Simulation summary

* Ba<sub>2</sub>NiPtRu<sub>2</sub>Ge<sub>4</sub> (P-4m2, tetragonal), (1,1) superlattice: AM05 (remark: doubtful: it includes the strain energy of another functional's geometry) energy of formation -0.53 eV per atom
* Sn2Ge2SPoTe2 (Cmm2), 2 + 2 superlattice: PET-MAD-S 1.6 (machine-learned potential) energy of formation -0.11 eV per atom
* LaCuHgAu (Amm2, orthorhombic), (1,1) superlattice: r2SCAN+SOC (remark: doubtful: it includes the strain energy of another functional's geometry) energy of formation -0.47 eV per atom
* Ca<sub>2</sub>Pt<sub>2</sub>Zn (Immm, orthorhombic): DFT-r2SCAN energy of formation -0.95 eV per atom
* K2AlInSb2 (P21/m), 4 + 4 superlattice: SG4 (remark: doubtful: it includes the strain energy of another functional's geometry) energy of formation -0.24 eV per atom
* Sc2C (Fd-3m): DFT-r2SCAN energy of formation -0.63 eV per atom
* SnPb3SeSTe2 (Pm, no. 6), 2/2 SL: DFT-PBEsol energy of formation -0.41 eV per atom
* SrRhNiSb<sub>2</sub> (P4/nmm, tetragonal): DFT-r2SCAN energy of formation -0.69 eV per atom
* Mg2TiVIr2Zn2 (P-4m2), 1 + 1 superlattice: DFT-HSE06 energy of formation -0.40 eV per atom
* V<sub>2</sub>Ru<sub>2</sub>CoNiPt<sub>2</sub> (Pmmm, orthorhombic), (2,2) superlattice: TM (remark: doubtful: it includes the strain energy of another functional's geometry) energy of formation -0.30 eV per atom
* CrW<sub>3</sub> (Immm, orthorhombic): AM05 (remark: doubtful: it includes the strain energy of another functional's geometry) energy of formation 0.08 eV per atom
* Ni<sub>2</sub>CuAl<sub>3</sub> (Cmmm, orthorhombic): DFT-r2SCAN (remark: doubtful: it includes the strain energy of another functional's geometry) energy of formation -0.56 eV per atom
* Pd3Pt3Cu4 (P2/c), 2 + 2 superlattice: DFT-r2SCAN energy of formation -0.06 eV per atom
* Y<sub>3</sub>PtZn<sub>2</sub> (P4/mmm, tetragonal): DFT-PBEsol energy of formation -0.65 eV per atom
* HfZrTi<sub>2</sub>Ge<sub>2</sub> (P4mm, tetragonal), (1,1) superlattice: rMS-RPBEl (remark: doubtful: it includes the strain energy of another functional's geometry) energy of formation -0.75 eV per atom
* Fe<sub>3</sub>CoAl<sub>2</sub>In<sub>2</sub> (P4mm, tetragonal), (2,2) superlattice: DFT-PBEsol energy of formation -0.08 eV per atom
* OsRuN<sub>4</sub> (Pmn2<sub>1</sub>, orthorhombic), (2,2) superlattice: LAK (remark: doubtful: it includes the strain energy of another functional's geometry) energy of formation 0.37 eV per atom
* FeRuAlP (Pmm2, orthorhombic), (2,2) superlattice: DFT-PBEsol energy of formation -0.34 eV per atom
* MgCdScN (P2/m, monoclinic), (3,3) superlattice: r2SCAN+D3(BJ) energy of formation -0.06 eV per atom
* Hf<sub>6</sub>FeSe<sub>2</sub> (P-62m, hexagonal): r2SCAN+rVV10 energy of formation -0.60 eV per atom
* NaAgCd2In2S6 (Pc), 2 + 2 superlattice: DFT-r2SCAN energy of formation -0.79 eV per atom
* Mg2TaPd3 (P4/mmm): PET-MAD-S 1.6 (machine-learned potential) energy of formation -0.54 eV per atom
* TaNbS<sub>4</sub> (R3m, rhombohedral), (1,1) superlattice: DFT (LDA) energy of formation -1.23 eV per atom
* VWIr<sub>4</sub> (P2/m, monoclinic), (1,1) superlattice: r2SCAN+D3(BJ) energy of formation -0.33 eV per atom